Calculations on the (010) facet of Pd2In (space group Pnma, no. 62) (10.4-Å-thick slab) with LDA yield a computed bandgap energy of 0.00 eV.
With r2SCAN+D3(BJ), we obtain for GaSBr (space group Pmn21) a computed bandgap energy of 2.65 eV.
Calculations on a neutral Ni-on-Au antisite (12-fold site) in Ni3Au4 (space group I4/mmm) (35-atom cell) with r2SCAN yield a DOS within ~0.4 eV of EF of 0.748 states/eV per atom, a spin polarization ratio near the Fermi energy of -59.60 %, a total spin magnetic moment of the cell of 10.83 μ_B and a maximum local spin moment of 0.791 μ_B.
With PBEsol, we obtain for a neutral Pd interstitial (Pd_i) in Ca2ZrPd9 (space group P4/mmm, no. 123) (24-atom host supercell, chemical potentials taken from the elemental phases) an E_form of 2.34 eV.
With PBEsol, we obtain for Ba3YHf2O9 (space group P-3m1) a DOS within ~0.4 eV of EF of 0.699 states/eV per atom.
With r2SCAN, we obtain for the (100) facet of GdNi4As2 (space group P42/mnm, no. 136) (14.4-Å-thick slab) a vacuum work function of 4.67 eV.
Calculations on a neutral Ga vacancy (site 2 of 5) in InGa5PAs5 (space group Pm) (24-atom cell) with r2SCAN yield a computed maximum gap around the Fermi energy of 0.742 eV and a computed E_gap (HOMO-LUMO) of 0.000 eV.
With r2SCAN, we obtain for SrCaCu2As2 (space group P-3m1, no. 164) a mean atomic volume of 21.0 Å³ per atom.